crystal	symmetry	method	average distance from the Pt site to its 12 nearest neighbors [Å]
monoclinic Al2CuPt	P2/m	PBEsol	2.707